Simulation summary

Crystal, System, Theory, Remark, Result
amorphous In-Ga-O with In:Ga = 3:1, "In atom (bonded to 6 O at 2.09 to 2.39 Å) (the higher in coupling of 2 such), defect-free, quenched sample 2", r²SCAN with semicore states, "such values missed their lab check, which had only other elements; a learned potential made the glass", QCC C_Q for In-115 186 MHz
InGaZnO4 in the amorphous state, "In atom (bonded to 5 O; 3.12 Å from the defect) at interstitial H (charge -1; as a hydroxyl; nearest metals Zn at 2.4 Å, Ga at 2.4 Å, Zn at 2.5 Å, In at 2.7 Å and In at 2.8 Å)", HSE06 on r²SCAN geometries, "such values missed their lab check, which had only other elements; a learned potential made the glass; metals trap two of the electrons, and in HSE06 such forms are almost never as stable as charge +1", QCC C_Q for In-115 197 MHz
amorphous 4:2:3 indium-gallium-zinc oxide, "In atom (bonded to 6 O at 2.10 to 2.36 Å), defect-free, quenched sample 4", r2SCAN meta-GGA, "such values missed their lab check, which had only other elements; a learned potential made the glass", QCC C_Q for In-115 211 MHz; EFG asymmetry parameter η 0.71
amorphous In-Ga-Zn oxide (In:Ga:Zn = 10:1:1), "In atom (bonded to 5 O at 2.08 to 2.32 Å), defect-free, quenched sample 2", HSE06 on r²SCAN geometries, "such values missed their lab check, which had only other elements; a learned potential made the glass", QCC C_Q for In-115 371 MHz
In2O3 in the amorphous state, "In atom (bonded to 5 O; to 6 O without the defect; 2.66 Å from the defect) at an O vacancy (charge +2; the missing O was bonded to 4 In; nearest metals In at 2.2 Å, In at 2.3 Å, In at 2.3 Å, In at 2.7 Å and In at 3.6 Å)", HSE06 on r²SCAN geometries, "such values missed their lab check, which had only other elements; a learned potential made the glass; includes a lasting rearrangement of the glass", QCC C_Q for In-115 368 MHz
amorphous 3:1:2 indium-gallium-zinc oxide, "In atom (bonded to 6 O at 2.08 to 2.48 Å), defect-free, quenched sample 2", r2SCAN meta-GGA, "such values missed their lab check, which had only other elements; a learned potential made the glass", QCC C_Q for In-115 -182 MHz; EFG asymmetry parameter η 0.84
amorphous 2:1:1 indium-gallium-zinc oxide, "In atom (bonded to 5 O at 2.06 to 2.28 Å), defect-free, quenched sample 2", HSE06 on r²SCAN geometries, "such values missed their lab check, which had only other elements; a learned potential made the glass", QCC C_Q for In-115 191 MHz
amorphous In-Ga-Zn oxide (In:Ga:Zn = 5:1:3), "In atom (bonded to 6 O; 3.73 Å from the defect) at an O vacancy (charge 0; the missing O was bonded to 4 In; nearest metals In at 1.8 Å, In at 2.2 Å, In at 2.3 Å, In at 2.5 Å and In at 3.7 Å)", HSE06 on r²SCAN geometries, "such values missed their lab check, which had only other elements; a learned potential made the glass; the sign means little, as η is near 1", QCC C_Q for In-115 76 MHz